Computed values

Task: estimate the harmonic transition-state theory on r2SCAN+rVV10//rev-vdW-DF2 result for CH2CHCHC* → CHCHCHC* + H* on Ru(0001) (remark: the same calculation in rev-vdW-DF2 missed its lab check on barriers).
Answer: log10 of the forward rate coefficient in s⁻¹ at 200 °C 11.4, log10 of the forward rate coefficient in s⁻¹ at 300 °C 11.6, log10 of the forward rate coefficient in s⁻¹ at 400 °C 11.8 and log10 of the reverse rate constant in s⁻¹ at 300 °C, per site at unit coverages 5.9

Q: What does harmonic transition-state theory on r2SCAN+rVV10//rev-vdW-DF2 give for Rh(CO)* → Rh* + CO* on the Al/Rh-terminated (110) surface of RhAl (remark: the same calculation in rev-vdW-DF2 missed its lab check on barriers)?
A: The log10 of the forward rate coefficient in s⁻¹ at 200 °C is 8.6, the log10 of the forward rate coefficient in s⁻¹ at 300 °C is 9.2, the log10 of the forward rate coefficient in s⁻¹ at 400 °C is 9.7 and the log10 of the reverse rate constant in s⁻¹ at 300 °C, per site at unit coverages is 10.7.

Q: What does harmonic transition-state theory on r2SCAN+rVV10//rev-vdW-DF2 give for the reaction Mo(NH)Cl2* → MoNCl2* + H* on Mo/N-terminated β-Mo2N(001) (remark: the same calculation in rev-vdW-DF2 missed its lab check on barriers; the barrier may be too low, as DFT didn't follow the whole path)?
A: The log10 of the forward rate coefficient in s⁻¹ at 200 °C is 4.1, the log10 of the forward rate coefficient in s⁻¹ at 300 °C is 5.6, the log10 of the forward rate coefficient in s⁻¹ at 400 °C is 6.6 and the log10 of the reverse rate constant in s⁻¹ at 300 °C, per site at unit coverages is 4.3.

Task: estimate the harmonic transition-state theory on optB88-vdW//rev-vdW-DF2 result for the reaction CHC* → CH* + C* on Mo(111) (remark: the same calculation in rev-vdW-DF2 missed its lab check on barriers).
Answer: log10 of the forward rate coefficient in s⁻¹ at 200 °C 0.3, log10 of the forward rate coefficient in s⁻¹ at 300 °C 2.5, log10 of the forward rate coefficient in s⁻¹ at 400 °C 4.2 and log10 of the reverse rate constant in s⁻¹ at 300 °C, per site at unit coverages 5.6

Task: estimate the harmonic transition-state theory on rev-vdW-DF2 result for the reaction Mo(N(CH3)2)4* → Mo(N(CH3)2)3* + N(CH3)2* on Si-terminated hexagonal MoSi2(10-11) (remark: this method missed its lab check on barriers; the saddle has no imaginary mode on a rigid slab; further bonds break past the saddle).
Answer: log10 of the forward rate coefficient in s⁻¹ at 200 °C 12.0, log10 of the forward rate coefficient in s⁻¹ at 300 °C 12.2, log10 of the forward rate coefficient in s⁻¹ at 400 °C 12.3, log10 of the reverse rate constant in s⁻¹ at 300 °C, per site at unit coverages -2.4 and log10 γ at 300 °C, γ = reaction probability per gas-surface collision 0.0

Task: estimate the harmonic transition-state theory on RPBE//rev-vdW-DF2 result for CCCC* → CCC* + C* on the Ni-terminated δ-Ni2Si(100) surface (b < a < c).
Answer: log10 of the forward rate coefficient in s⁻¹ at 200 °C -8.5, log10 of the forward rate coefficient in s⁻¹ at 300 °C -4.8, log10 of the forward rate coefficient in s⁻¹ at 400 °C -2.2 and log10 of the reverse rate constant in s⁻¹ at 300 °C, per site at unit coverages 3.4

Task: estimate the harmonic transition-state theory on RPBE//rev-vdW-DF2 result for the reaction SiCl2OC(CH3)(CHC(CH3)(O))* → SiClOC(CH3)(CHC(CH3)(O))* + Cl* on Si-terminated NiSi2(111).
Answer: log10 of the forward rate coefficient in s⁻¹ at 200 °C 4.8, log10 of the forward rate coefficient in s⁻¹ at 300 °C 6.2, log10 of the forward rate coefficient in s⁻¹ at 400 °C 7.1 and log10 of the reverse rate constant in s⁻¹ at 300 °C, per site at unit coverages 5.5

Task: estimate the harmonic transition-state theory on RPBE//rev-vdW-DF2 result for the reaction Ni(tmeda)Cl* + Al(CH3)3Cl* → Ni(tmeda)(CH3)Cl* + Al(CH3)2Cl* on Al/Ni-terminated NiAl(110) (tmeda: tetramethylethylenediamine) (remark: the barrier may be far too high, as the path may not begin at the reactant's lowest pose; only an estimate, as no saddle converged; further bonds break past the saddle).
Answer: log10 of the forward reaction rate per site in s⁻¹ at unit coverages and 200 °C -15.9, log10 of the forward reaction rate per site in s⁻¹ at unit coverages and 300 °C -10.8 and log10 of the forward reaction rate per site in s⁻¹ at unit coverages and 400 °C -7.2